Q: What does r2SCAN meta-GGA give for Ba(BrO3)2·H2O (C2/c)?
A: The elastic modulus c46 is -0.8 GPa.

Task: estimate the r2SCAN+U result for ferric niobate (FeNbO4) (C2/m).
Answer: elastic modulus c44 44.2 GPa, elastic modulus c55 48.6 GPa, elastic modulus c66 50.6 GPa, elastic modulus c15 -2.4 GPa, elastic modulus c25 -6.2 GPa and elastic modulus c35 6.5 GPa

Task: estimate the r2SCAN meta-GGA result for Ti3NbC2P2 (P3m1).
Answer: elastic modulus c11 341 GPa, elastic modulus c12 115 GPa, elastic modulus c13 137 GPa, elastic modulus c33 399 GPa, elastic modulus c44 189 GPa and elastic modulus c14 -8.2 GPa

Task: estimate the r2SCAN meta-GGA result for Ba2Rh2Zn3 (C2/m).
Answer: elastic modulus c44 38.1 GPa, elastic modulus c55 16.6 GPa, elastic modulus c66 20.2 GPa, elastic modulus c15 -8.2 GPa, elastic modulus c25 5.5 GPa and elastic modulus c35 12.9 GPa

Task: estimate the r2SCAN meta-GGA result for Ni4Cu3 (I4/mmm).
Answer: elastic modulus c11 332 GPa, elastic modulus c12 87.8 GPa, elastic modulus c13 161 GPa, elastic modulus c33 248 GPa, elastic modulus c44 115 GPa and elastic modulus c66 51.0 GPa

Q: What does r2SCAN meta-GGA give for Er2Mn12P7 (P-6)?
A: The elastic modulus c11 is 195 GPa, the elastic modulus c12 is 34.3 GPa, the elastic modulus c13 is 43.2 GPa, the elastic modulus c33 is 166 GPa and the elastic modulus c44 is 85.5 GPa.

Q: What does r2SCAN meta-GGA give for Pt6GaSb (P4/mmm)?
A: The elastic modulus c11 is 284 GPa, the elastic modulus c12 is 194 GPa, the elastic modulus c13 is 195 GPa, the elastic modulus c33 is 280 GPa, the elastic modulus c44 is 66.5 GPa and the elastic modulus c66 is 61.3 GPa.

Q: What does r2SCAN meta-GGA give for Pd6Te (R-3m) (remark: elastically unstable)?
A: The elastic modulus c11 is 241 GPa, the elastic modulus c12 is 138 GPa, the elastic modulus c13 is 102 GPa, the elastic modulus c33 is 277 GPa, the elastic modulus c44 is 19.5 GPa and the elastic modulus c14 is 36.4 GPa.

Task: estimate the r2SCAN meta-GGA result for PtBe12 (I4/mmm).
Answer: elastic modulus c11 335 GPa, elastic modulus c12 59.0 GPa, elastic modulus c13 29.8 GPa, elastic modulus c33 334 GPa, elastic modulus c44 41.8 GPa and elastic modulus c66 129 GPa

Q: What does r2SCAN meta-GGA give for PbBi6O4(PO4)4 (P-1)?
A: The elastic modulus c44 is 49.4 GPa, the elastic modulus c55 is 40.5 GPa, the elastic modulus c66 is 28.5 GPa, the elastic modulus c14 is 0.3 GPa, the elastic modulus c15 is -21.6 GPa and the elastic modulus c16 is -5.0 GPa.

Q: What does r2SCAN meta-GGA give for Sc6As2S (C2/m)?
A: The elastic modulus c44 is 68.5 GPa, the elastic modulus c55 is 52.2 GPa, the elastic modulus c66 is 75.2 GPa, the elastic modulus c15 is -10.1 GPa, the elastic modulus c25 is -6.8 GPa and the elastic modulus c35 is 17.9 GPa.

Task: estimate the r2SCAN meta-GGA result for germanium(IV) oxide (GeO2) (Ima2).
Answer: elastic modulus c44 10.2 GPa, elastic modulus c55 13.7 GPa and elastic modulus c66 27.3 GPa